DFT results

compound	symmetry	theory	result
cubic Laves phase Ni2La	-	r²SCAN	K_0 110 GPa
Al3Cu8Ti5	Pm-3m	r²SCAN	theoretical density 6.30 g/cm³; crystal binding energy relative to isolated atoms 4.34 eV per atom; total DOS at the Fermi energy 0.459 per eV per atom